Relaxed structures from a DFT study of interstitial O near the interface of amorphous HfO2 on amorphous InGa3Zn2O8

They can include metastable forms and reference structures, such as a clean host or a free molecule. Learned potentials proposed many of the starting structures, and made any amorphous part.

A periodic cell (Ga60Hf80In20O321Zn40), relaxed in HSE06:
521
Lattice="11 11 0 -11 11 0 0 0 25.96" pbc="T T T"
O -4.734 8.414 0.01
O 6.288 8.398 0.008
Ga 0.861 4.83 0.157
Ga 0.88 15.879 0.176
O 0.649 1.342 0.389
O 0.646 12.351 0.393
Ga 1.797 9.348 0.561
Ga -9.193 9.39 0.565
O 4.522 5.754 0.732
O -6.7 10.996 0.666
O 4.284 10.992 0.654
O 4.5 16.763 0.734
O 0.498 19.113 0.838
O -0.723 5.824 0.924
O 0.49 8.075 0.851
O -7.565 8.474 0.911
O 3.441 8.464 0.899
O -0.722 16.875 0.935
Zn -6.229 12.892 1.011
Zn 4.763 12.897 0.984
In -1.246 2.44 1.091
In -1.235 13.449 1.121
O -3.278 9.961 1.3
O 7.715 9.978 1.294
O 1.829 5.501 1.641
O -3.825 5.848 1.691
Zn -3.694 11.845 1.709
Zn 7.293 11.864 1.695
O 1.821 16.525 1.67
O -3.817 16.867 1.721
Zn -3.932 7.963 1.772
Zn 7.073 7.982 1.791
In -1.213 9.797 1.829
In 9.78 9.814 1.841
O 1.042 10.368 1.945
O -9.967 10.383 1.96
Ga -6.504 9.78 2.096
Ga 4.49 9.781 2.09
Ga -9.6 12.297 2.149
Ga 1.406 12.288 2.147
O 6.215 13.624 2.132
Zn -5.289 15.579 2.089
Zn 5.692 15.587 2.074
O -7.85 13.03 2.193
O 3.152 13.029 2.185
O -4.773 13.623 2.151
Ga 0.517 6.756 2.255
O -1.998 7.765 2.344
Ga 0.498 17.787 2.262
O 0.583 3.028 2.388
In 3.469 6.763 2.438
O 0.592 14.023 2.408
O -1.987 18.797 2.362
O -2.104 3.729 2.531
Ga -2.114 5.618 2.527
O -1.651 11.857 2.479
O 9.345 11.867 2.468
Ga -2.109 16.623 2.549
In 3.455 17.775 2.455
O -2.095 14.737 2.56
Zn 2.616 3.849 2.695
Zn 2.611 14.845 2.705
O -5.794 8.081 2.864
O 5.209 8.084 2.858
O -5.228 11.052 2.981
O 5.766 11.055 2.974
O 1.728 7.841 3.131
O 1.708 18.862 3.141
O 4.222 4.917 3.368
O 4.215 15.919 3.369
O -0.413 5.791 3.534
O -7.665 10.174 3.476
O 3.334 10.17 3.471
O -0.41 16.795 3.543
Zn -3.443 13.872 3.632
Zn 7.548 13.884 3.611
Ga 1.506 9.647 3.723
Ga -9.497 9.662 3.74
Zn -6.957 12.011 3.717
Zn 4.043 12.012 3.708
Ga 0.148 4.067 3.881
Ga 0.148 15.07 3.895
O -0.719 9.627 3.967
O -0.725 20.651 3.986
O 1.159 11.745 4.08
O -9.842 11.76 4.091
O -2.823 6.04 4.294
O -2.811 17.053 4.314
In -1.975 7.953 4.487
Ga -4.269 10.647 4.473
Ga 6.727 10.65 4.465
In -0.929 11.78 4.504
In 10.07 11.792 4.513
In -1.972 18.969 4.508
O 1.883 4.289 4.55
O 1.883 15.28 4.568
Ga -5.581 7.883 4.718
Ga 5.42 7.878 4.713
O -3.926 8.882 4.683
O 7.072 8.886 4.677
O 3.468 6.907 4.88
O -2.996 11.962 4.944
O 8.004 11.962 4.938
O 3.452 17.906 4.883
O -0.778 2.967 5.023
O -0.767 13.955 5.034
O -4.399 14.572 5.1
O 6.588 14.568 5.083
Ga 3.445 5.063 5.155
Ga 3.444 16.064 5.16
O -7.328 12.975 5.278
O 3.667 12.965 5.276
Ga -3.803 5.194 5.549
O 1.59 9.29 5.574
Ga -3.791 16.199 5.564
O 1.589 20.296 5.589
O -5.122 6.439 5.714
O 5.888 6.442 5.717
O -5.157 11.229 5.973
O 5.842 11.232 5.968
In -9.108 12.266 6.024
In 1.887 12.253 6.014
Ga 2.747 8.027 6.124
Ga 2.736 19.022 6.136
Zn -5.948 13.921 6.17
Zn 5.047 13.914 6.166
O -6.451 8.69 6.343
O 4.555 8.694 6.342
O -1.302 7.9 6.444
O -0.224 11.313 6.546
O -1.289 18.898 6.459
O -0.217 0.331 6.57
Zn -0.006 9.308 6.677
Zn -0.006 20.319 6.7
Ga -0.585 3.408 6.792
O 4.055 4.544 6.831
Ga -3.591 12.105 6.766
Ga 7.412 12.105 6.758
Ga -0.585 14.393 6.803
O 4.054 15.538 6.835
Ga -6.286 10.376 7.115
Ga 4.719 10.38 7.115
O 1.034 2.674 7.287
O -3.09 5.192 7.272
O -0.499 5.152 7.282
O 1.017 13.623 7.317
O -0.491 16.137 7.282
O -3.085 16.188 7.292
Zn -5.374 7.217 7.421
Zn 5.64 7.229 7.419
O -7.997 11.011 7.379
O 3 11.002 7.375
O -1.944 2.334 7.558
Ga -1.921 6.624 7.615
O -4.721 13.317 7.582
O -1.95 13.323 7.566
O 6.288 13.323 7.569
Ga -1.909 17.619 7.63
O 2.02 7.432 7.697
O 2.017 18.413 7.708
O -2.734 10.758 7.777
O 8.267 10.757 7.767
O -3.633 7.651 8.224
O 7.382 7.653 8.218
Ga -1.123 11.637 8.173
Ga 9.864 11.649 8.192
Zn 0.891 5.901 8.264
Zn 0.888 16.889 8.273
O -5.258 10.4 8.618
O 5.749 10.41 8.619
In -3.339 3.611 8.671
O 0.38 9.803 8.651
In -3.351 14.601 8.686
O 0.386 20.783 8.665
Ga 4.174 4.682 8.769
Ga -3.595 9.413 8.849
Ga 4.179 15.674 8.773
O -6.496 6.657 8.896
O 4.522 6.662 8.893
Ga 7.422 9.415 8.851
Ga 2.173 10.336 8.888
Ga -8.838 10.357 8.892
Zn 1.721 2.681 9.011
Zn 1.759 13.648 9.017
O -0.844 6.906 9.201
Zn -5.601 12.562 9.203
Zn 5.434 12.558 9.198
O -7.277 13.905 9.17
O 3.746 13.886 9.163
O -0.827 17.88 9.216
Ga 2.82 7.4 9.436
Ga 2.8 18.393 9.457
O 2.341 5.484 9.581
O -7.591 9.178 9.561
O 3.435 9.183 9.567
O -5.025 15.629 9.576
O 5.986 15.643 9.568
O 2.332 16.466 9.599
O -9.116 11.812 9.927
Ga -0.312 8.688 9.998
O 1.932 11.772 9.961
O -1.12 11.988 9.998
O 9.85 11.98 10.01
Ga -0.3 19.688 10.029
O -2.095 9.312 10.11
O 8.921 9.296 10.112
O -3.871 13.039 10.092
O 7.147 13.077 10.08
In -4.743 6.64 10.218
In 6.285 6.632 10.206
O -2.17 4.178 10.447
O -4.639 8.826 10.485
O 6.387 8.818 10.47
O -2.184 15.15 10.457
O 1.314 7.842 10.588
O 1.305 18.836 10.634
O 1.046 3.204 10.723
Ga -1.492 5.889 10.674
Ga -6.199 9.89 10.658
Ga 4.842 9.899 10.662
Ga -1.482 16.86 10.683
O -6.307 11.707 10.755
O 4.791 11.72 10.794
O 1.102 14.137 10.753
Ga -2.705 11.93 10.977
Ga 8.28 11.972 11.024
Zn 0.458 0.466 11.13
Zn 0.454 11.438 11.105
O -2.907 6.869 11.174
In -7.786 13.045 11.225
In 3.263 13.002 11.231
O -2.891 17.849 11.17
Ga 1.771 4.841 11.375
Ga 1.806 15.806 11.392
Zn 7.175 14.509 11.544
Zn -3.811 14.439 11.575
O 3.445 4.051 11.739
O -0.053 5.424 11.678
Ga -3.102 8.799 11.666
Ga 7.922 8.81 11.665
O 3.489 15.023 11.715
O -0.055 16.305 11.679
O 0.06 9.589 11.835
O 5.093 6.628 11.911
O -5.994 6.677 11.883
O 0.04 20.607 11.883
In -0.749 14.151 12.028
In -0.805 3.214 12.06
O -3.302 10.667 12.159
O 7.654 10.683 12.162
O -6.593 9.412 12.385
O 4.489 9.373 12.374
Ga 1.104 8.037 12.484
O -2.652 13.08 12.481
O 8.23 13.124 12.524
Ga 1.079 19.063 12.537
Ga 4.688 5.023 12.568
Ga 4.659 16.067 12.58
O -0.21 1.298 12.721
O 2.078 6.346 12.826
O -0.077 12.265 12.775
O 2.07 17.32 12.837
O 2.727 11.944 12.928
O -8.496 12.05 12.87
O -4.851 15.001 13.02
O 6.185 15.147 12.977
Zn -5.415 8.094 13.168
Zn 5.666 8.065 13.181
O 1.07 3.718 13.309
O 1.204 14.687 13.331
O -3.5 8.261 13.363
O 7.567 8.251 13.355
Zn 10.237 10.504 13.419
O -0.485 18.363 13.375
O -0.441 7.448 13.458
Zn -0.624 10.399 13.452
Zn -7.305 10.681 13.529
O -5.654 12.284 13.548
Zn 3.41 10.23 13.607
O -1.497 4.406 13.723
O -1.358 15.217 13.797
Hf 0.215 5.541 13.88
Hf 0.221 16.509 13.864
Hf -3.618 11.777 14.003
O 2.061 8.644 14.053
Hf 7.244 11.824 14.051
Hf 1.44 12.897 14.111
Hf 1.274 1.934 14.194
O 1.956 19.562 14.166
O 4.321 5.263 14.426
O 4.287 16.226 14.432
Zn -2.125 7.474 14.456
Zn -2.13 18.426 14.51
O 5.512 13.011 14.647
Hf 3.158 6.956 14.698
O -2.089 10.649 14.671
O 8.783 10.692 14.682
Hf 3.127 17.925 14.724
O -5.49 12.91 14.86
O -6.092 7.898 14.984
O 4.906 7.956 14.964
Hf 5.771 15.001 15.04
O 0.52 10.881 15.088
O -10.56 10.992 15.124
Hf -5.256 15.034 15.077
O -0.388 2.424 15.33
O 1.675 5.719 15.346
O 6.031 10.62 15.274
O -2.67 13.109 15.308
O -4.785 10.515 15.355
O -7.804 10.662 15.405
O 8.086 13.11 15.405
O 1.638 16.637 15.366
O 3.266 10.548 15.521
O 2.849 13.356 15.544
O 2.503 2.596 15.599
O -3.669 5.044 15.633
O -3.665 16.036 15.588
O -0.924 16.908 15.629
Hf -1.796 3.975 15.744
O -0.836 5.821 15.697
O 0.138 13.321 15.67
Hf -1.811 15.011 15.813
Hf -9.476 9.521 16.073
Hf -1.161 11.839 16.075
Hf 9.684 11.857 16.09
Hf 4.521 11.977 16.116
O -2.94 7.834 16.157
Hf 1.547 9.475 16.164
O -3.067 18.873 16.156
Hf -4.751 8.698 16.38
Hf 6.141 8.861 16.421
Hf -6.271 11.48 16.423
O 2.695 7.708 16.6
O 2.65 18.652 16.607
O 0.004 8.096 16.745
O -0.027 19.12 16.68
O -5.585 14.915 17.041
O 5.407 14.928 17.035
O 0.147 3.985 17.141
Hf 0.727 6.19 17.083
O -0.041 15.137 17.111
Hf 0.678 17.225 17.059
Hf 1.757 13.996 17.16
Hf 1.993 3.083 17.396
O 5.47 7.179 17.537
O -0.948 10.387 17.496
O 10.112 10.373 17.474
O -5.473 7.181 17.598
O -6.14 9.777 17.603
O 5.884 12.184 17.608
O -2.454 4.266 17.682
O -4.852 12.193 17.694
O -2.556 15.289 17.702
Hf -1.871 19.503 17.718
Hf -4.084 5.543 17.783
Hf -1.843 8.464 17.8
O -8.763 10.039 17.849
Hf -4.134 16.643 17.788
O -1.494 1.81 17.91
O 4.94 9.689 17.941
O 7.49 9.729 17.853
O 2.145 10.122 17.889
O -7.369 12.788 17.888
O -1.517 12.868 17.854
O 3.446 12.907 17.921
O 2.321 4.981 18.044
O -3.559 9.578 17.994
O 2.178 15.819 18.008
Hf -7.335 8.073 18.395
Hf 3.682 8.084 18.44
O 1.121 1.651 18.531
O 0.975 12.729 18.526
O -2.733 6.793 18.7
O -2.763 17.864 18.682
Hf -5.621 13.817 18.817
Hf 5.258 13.819 18.791
Hf -0.903 3.605 18.896
O -0.207 5.739 18.918
Hf -0.97 14.674 18.914
O -0.237 16.792 18.918
O 1.671 7.547 19.027
O 1.676 18.53 19.013
Hf 6.419 10.942 19.205
Hf 10.138 11.376 19.229
Hf -0.837 11.487 19.2
Hf -4.413 10.99 19.321
Hf -8.255 11.422 19.318
Hf 2.68 11.49 19.336
O 6.167 15.678 19.432
O -4.911 15.779 19.401
O -0.871 19.447 19.535
O -0.853 8.399 19.588
O 3.841 17.415 19.626
O 3.863 6.508 19.728
O 6.91 13.057 19.78
O -3.992 13.111 19.872
Hf 1.783 16.619 19.903
Hf 1.803 5.664 19.951
O -7.555 9.409 20.029
O -6.263 11.909 19.99
O 4.619 11.935 19.997
O 3.264 9.445 20.1
O -2.515 10.819 20.149
O 8.393 10.791 20.089
O 0.864 3.839 20.225
O -10.148 10.731 20.171
O 0.794 10.78 20.183
O -2.081 4.474 20.298
O 0.731 14.902 20.31
O -2.157 15.557 20.262
O -1.013 2.032 20.433
O -6.75 14.419 20.424
O 4.205 14.45 20.439
Hf -1.545 17.516 20.441
Hf -1.521 6.468 20.452
O -1.126 13.111 20.46
Hf 0.927 19.741 20.527
Hf 0.968 8.778 20.554
O 6.151 9.764 20.929
O -4.759 9.768 20.959
O -8.549 12.547 21.107
O 2.343 12.636 21.12
Hf 4.764 5.323 21.174
Hf 7.533 14.296 21.24
Hf 4.727 16.335 21.169
O 0.422 6.761 21.296
O -2.894 7.678 21.345
O 0.398 17.791 21.289
O -2.934 18.702 21.327
Hf -3.336 14.285 21.352
Hf 0.656 2.262 21.489
Hf 0.549 13.322 21.561
O 2.664 16.612 21.73
O 2.683 5.574 21.764
Hf -2.805 9.617 21.832
Hf 8.103 9.649 21.792
Hf 4.379 9.047 21.862
Hf -6.557 9.059 21.856
O -0.729 20.476 21.922
O -4.384 4.935 21.984
O -5.692 7.194 21.991
O 5.311 7.184 22.027
O -0.651 9.452 21.98
Hf -6.725 12.999 21.999
Hf 4.194 13.014 21.997
O -4.354 15.919 21.985
O 2.305 8.416 22.148
O 2.323 19.448 22.09
O -1.874 5.715 22.513
O -6.695 10.967 22.533
O 4.212 10.964 22.522
O -4.725 13.16 22.542
O 6.199 13.161 22.494
O -1.874 16.707 22.472
O -2.336 2.801 22.863
O -6.731 14.959 22.898
O 4.22 14.98 22.896
Hf -3.761 17.694 22.948
Hf -3.76 6.695 22.958
O -2.251 13.819 22.981
O 0.507 3.439 23.085
Hf 1.647 6.75 23.09
O 0.486 14.505 23.149
Hf 1.66 17.795 23.064
O 0.464 0.92 23.21
O 0.444 11.956 23.25
O -3.824 8.742 23.459
O 7.196 8.726 23.48
O -2.268 10.731 23.514
O 8.673 10.769 23.476
Hf -0.342 21.164 23.725
Hf -1.309 4.299 23.793
Hf -0.265 10.149 23.79
Hf -1.332 15.414 23.899
O 0.382 8.192 24.006
O -6.727 8.924 24.01
O 4.275 8.928 24.014
O -7.804 12.703 24.006
O 3.164 12.714 24.03
O 0.366 19.236 23.962
O 3.114 6.351 24.418
Hf 7.096 13.223 24.383
O 3.11 17.37 24.398
O 0.3 5.766 24.486
O -5.213 5.978 24.47
O 5.801 5.974 24.47
Hf -3.881 13.226 24.452
O 0.328 16.82 24.505
Hf -7.04 10.86 24.564
Hf 3.924 10.863 24.556
Hf 1.299 2.148 24.663
O -4.882 11.319 24.721
O 6.075 11.324 24.68
Hf 1.274 13.206 24.683
O -2.507 17.615 24.728
Hf 4.152 4.483 24.775
O -2.578 6.733 24.762
Hf 4.15 15.5 24.774
O -2.959 3.971 24.973
O -9.047 10.333 24.976
O 1.907 10.289 24.96
Hf -3.474 9.935 25.136
Hf 7.499 9.961 25.133
O -2.976 14.977 25.05
O 2.332 3.813 25.444
Hf -0.803 7.337 25.391
Hf -6.373 7.467 25.369
Hf 4.638 7.462 25.357
O -5.577 14.014 25.423
O 5.428 14.023 25.395
Hf -0.79 18.385 25.385
O -0.323 3.469 25.493
O -1.36 9.419 25.519
O 2.34 14.844 25.474
O -1.398 20.428 25.482
O -0.317 14.523 25.552
Zn -3.757 5.506 25.785
Zn -3.78 16.533 25.816
O -2.756 12.342 25.916
O 8.209 12.337 25.875
